Y3Ir (Pnma) by a learned potential, harmonic, on a structure that the potential relaxed and DFT didn't -> frequency of the softest zone-centre optic mode with a machine-learning interatomic potential (negative when imaginary) 15 cm⁻¹, MLIP highest zone-center phonon frequency without the non-analytical correction 197 cm⁻¹, minimum phonon frequency over cell-doubling q-points with a machine-learned interatomic potential (negative values denote imaginary frequencies) 24 cm⁻¹, frequency of the most unstable phonon mode with a machine-learned interatomic potential (negative, or 0 if all modes are stable) 0 cm⁻¹, phonon ω_max (MLIP) 198 cm⁻¹, average phonon frequency from a machine-learning interatomic potential 117 cm⁻¹
CuSe (P-6m2) by r²SCAN+rVV10 -> smallest eigenvalue of the plasma frequency tensor 1.58 eV, solar absorptance of a flat surface 59 %, −ε1/ε2 at 633 nm 0.00, R(633 nm) 27 %